Simulation summary

| crystal | space group | method | result |
|---|---|---|---|
| monoclinic Al$_5$Si$_2$Y$_4$ | P2/m | DFT-r2SCAN | absorptive part of the interband relative permittivity at 3 eV 14; absorptive part of the interband relative permittivity at 5 eV 8.0 |
| triclinic C$_6$H$_7$BrO$_4$ | P$\bar{1}$ | r2SCAN+rVV10 | E$_{form}$ -0.48 eV atom⁻¹ |
| orthorhombic F$_2$HgNi | Fdd2 | r2SCAN+U | splitting between the top valence band and the next same-spin band 2.83 eV |
| PbZnCl4 | I41/amd | r2SCAN+rVV10 | electric field gradient V$_{zz}$ at Pb 0.28 ×10²¹ V/m²; lead electric field gradient (EFG) asymmetry parameter 0.00; electric field gradient V$_{zz}$ at Zn -2.12 ×10²¹ V/m²; zinc electric field gradient (EFG) asymmetry parameter 0.00; Zn quadrupolar coupling constant C$_Q$ (absolute value) 6.25 MHz; highest Zn NQR frequency 1.87 MHz |